DFT results

Calculations on Ta6Mo5Au (Immm) with r2SCAN yield a reflectance (450 nm) of 56 %, a reflectance (550 nm) of 60 %, a reflectance (633 nm) of 61 % and a reflectance (650 nm) of 61 %. With r2SCAN + SOC, we obtain for Rb2CaP4O12 (I-4) a valence spin splitting of 10 meV and a conduction spin splitting of 0.00 meV. Calculations on La5Rh2Pt2 (Cmce) with r2SCAN yield a calculated band gap of 0.00 eV. Calculations on Y2BiNpO8 (Cmmm) with r2SCAN yield an electron mass (along a) of 0.38 m_e, an electron mass (along b) of 15 m_e and an electron mass (along c) of 27 m_e. Calculations on ScTa3C4 (Cmmm) with r2SCAN yield a resistivity times mean free path along worst axis of 13.4 ×10⁻¹⁶ Ω m². Calculations on Ca2AuIn3 (Pmm2) with r2SCAN yield an electrons per atom (filled shells, Au 5d) of 9.7, a band centre from the Fermi level (filled shells, Au 5d) of -4.68 eV, an electrons per atom (filled shells, In 5s) of 1.3, a band centre from the Fermi level (filled shells, In 5s) of -5.83 eV, an electrons per atom (filled shells, In 5p) of 2.6 and a band centre from the Fermi level (filled shells, In 5p) of -2.45 eV. Calculations on Mg3CuAu2 (Cmmm) with r2SCAN yield a states at the Fermi level per eV per atom of its element (Cu 3d) of 0.061 and a states at the Fermi level per eV per atom of its element (Au 5d) of 0.045. Calculations on C15H17NO2S (P-1) with r2SCAN + SOC yield a r2SCAN gap with the coupling of 3.72 eV. With r2SCAN, we obtain for cadmium titanate (Pnma) a gap slope with pressure of 11.5 meV/GPa, a calculated gap slope with log volume of -2.43 eV, a calculated least direct gap slope with log volume of -2.43 eV and a hydrostatic bulk modulus of 211 GPa. As measured, it has a bulk modulus of 212 GPa (perovskite, isotropic aggregate). Calculations on Ti5Ta (Cm) with r2SCAN yield a mean Bader charge (Ti) of 0.31 e and a mean Bader charge (Ta) of -1.54 e. With r2SCAN+rVV10, we obtain for C11H17FN8O3 (P-1) an electron mass (at 4° from a) of 7.5 m_e and an electron mass (at 16° from b) of 9.9 m_e. Calculations on K2Sn3Cl8 (C2/m) with r2SCAN+rVV10 shifted to the HSE06 gap yield a refractive index at long wavelengths of 1.92, an electronic permittivity of 3.71, a refractive index at 589 nm of 2.00, a birefringence at long wavelengths of 0.020, a birefringence at 589 nm of 0.021 and a Abbe number of 17. Calculations on BaIr2P2 (C2/c) with r2SCAN yield a states at Fermi level with spin-orbit coupling of 0.26 per eV per atom. With r2SCAN+U, we obtain for Na2NpF8 (I4/mmm) a sizes of spin moments (with spin-orbit coupling, Np) of 0.86 μB and a net spin moment (with spin-orbit coupling) of 0.90 μB per formula unit. With r2SCAN+rVV10, we obtain for K3La2AcTe6 (C2/m) an electron mass (along b) of 0.52 m_e, an electron mass (at 4° from a) of 0.53 m_e and an electron mass (at 4° from the normal to the ab plane) of 0.66 m_e. With r2SCAN, we obtain for Mg2Cu6As5 (I4/mmm) a reflectance (450 nm) of 43 %, a reflectance (550 nm) of 44 %, a reflectance (633 nm) of 48 % and a reflectance (650 nm) of 49 %. With r2SCAN, we obtain for La2InGa2 (P4/mbm) a states at the Fermi level per eV per atom of its element (La 5d) of 0.82, a states at the Fermi level per eV per atom of its element (La 4f) of 0.084, a states at the Fermi level per eV per atom of its element (In 5s) of 0.043, a states at the Fermi level per eV per atom of its element (In 5p) of 0.20, a states at the Fermi level per eV per atom of its element (Ga 4s) of 0.042 and a states at the Fermi level per eV per atom of its element (Ga 4p) of 0.59. Calculations on Rb3SnF7 (Cm) with r2SCAN yield an electrons per atom (filled shells, F 2p) of 5.7 and a band centre from the valence band top (filled shells, F 2p) of -1.81 eV. With r2SCAN+rVV10, we obtain for K3Bi3SnTe8 (R-3m) an energy above hull of 39 meV/atom, a cohesive energy of 2.85 eV/atom, a density of 5.50 g/cm³ and a formation energy with spin-orbit coupling of -0.535 eV/atom. With r2SCAN, we obtain for Zr4AgIn3 (I4/mmm) a mean Bader charge (Zr) of 0.94 e, a mean Bader charge (Ag) of -1.12 e and a mean Bader charge (In) of -0.88 e. Calculations on Sc8Zn (I4/mmm) with r2SCAN yield a states at the Fermi level per eV per atom of its element (Sc 3d) of 1.10 and a states at the Fermi level per eV per atom of its element (Zn 3d) of 0.013. Calculations on MgPd2P (Pnma) with r2SCAN yield a resistivity times mean free path along worst axis of 47.4 ×10⁻¹⁶ Ω m². With r2SCAN, we obtain for Ru2CrGa (P4/mmm) a volume of 13.2 Å³/atom. Calculations on Zr5CoRu4 (P4/mmm) with r2SCAN yield a states at the Fermi level of 0.35 per eV per atom.